[r²SCAN] diamond cubic Si, C in an interstitial position, net charge 0 e (remark: such values missed their lab check; one k-point can split like atoms by about 0.3 eV; the frozen core may make Si's shifts 10 to 20% too large): initial-state Si 2p core-level shift ΔEB with respect to the perfect crystal for the atom at 1.7 Å from the defect centre = 0.49 eV, initial-state Si 2p BE shift vs. the perfect crystal (avg. of 2 atoms, 1.8 Å from defect center) = 0.13 eV, initial-state Si 2p BE shift vs. the perfect crystal (avg. of 4 atoms, 3.3 Å from defect center) = -0.21 eV, initial-state Si 2p BE shift vs. the perfect crystal (avg. of 2 atoms, 3.4 Å from defect center) = -0.04 eV, initial-state Si 2p BE shift vs. the perfect crystal (avg. of 2 atoms, 3.6 Å from defect center) = -0.10 eV, initial-state Si 2p BE shift vs. the perfect crystal (avg. of 2 atoms, 3.8 Å from defect center) = 0.20 eV